First-principles data

According to DFT (PBE), tetragonal HgCaSTe (space group P4/mmm) (at 1.5 GPa) (remark: doubtful: the average over energy may be far from the value at the Fermi level itself, and can even change the other way) has a density of states within about 0.2 eV of the Fermi level of 0.175 states/eV per atom. According to WC, diamond cubic tin has a density of states within about 0.2 eV of the Fermi level of 0.070 states/eV per atom. According to r²SCAN+rVV10, MoRu2Al (space group Fm-3m) has a density of states within about 0.2 eV of the Fermi level of 0.905 states/eV per atom and a mean Fermi velocity of 2.507 10⁵ m/s. At the DFT (PBE) level, trigonal PtCu2 (space group P-3m1) shows a density of states within about 0.2 eV of the Fermi level of 0.373 states/eV per atom and a mean Fermi velocity of 7.952 10⁵ m/s. According to GFN1-xTB (tight binding), corundum-type Ti2O3 (space group R-3c) (+1% biaxial strain in the (10-10) plane) has a density of states within about 0.2 eV of the Fermi level of 1.845 states/eV per atom, an energy relative to the unstrained cell of 1.633 meV/atom and a mean in-plane stress, positive in tension of 2.092 GPa. At the PW91 level, Cu2Co3Ni3 (space group P-4m2) shows a density of states within about 0.2 eV of the Fermi level of 1.267 states/eV per atom, a spin polarisation near the Fermi level of -73.78 % and a largest spin moment on one atom of 1.695 μB. At the DFT (PBEsol) level, orthorhombic CoNiGeSi (space group Pmmm) (at 9 GPa) shows a density of states within about 0.2 eV of the Fermi level of 0.549 states/eV per atom and a mean Fermi velocity of 4.726 10⁵ m/s. According to PBE+D3, tetragonal Sb2S2Te (space group I4/mmm) (at 2 GPa) (remark: doubtful) has a density of states within about 0.2 eV of the Fermi level of 0.134 states/eV per atom.